At the DFT-r2SCAN level, an isolated Ta solute atom in HfTi2N4 in Cmcm, orthorhombic shows a solution energy of Ta of -4.13 eV, a solution enthalpy ΔH_sol of Ta at the solid solubility limit of -0.73 eV and a ΔV_rel(Ta) of 2.7 Å3.

According to evGW0, Sn3GeO8 in Immm, orthorhombic has a calculated VBM–CBM gap of 3.21 eV.

At the r2SCAN+rVV10 level, the (001) surface of Sc3ZrO in Cm, monoclinic shows a surface energy of 1.67 J m-2.

According to DFT-r2SCAN, AgGa5Se4S4 in P-42m has a volume per atom of 23.5 Å^3/atom.